Computed values

At the MACE-MPA-0 (machine-learned potential) level, Ta3WTi2C6 (P-3m1, No. 164) (remark: without LO-TO splitting) shows a highest phonon wavenumber at q = 0 (without LO–TO splitting) of 696 1/cm.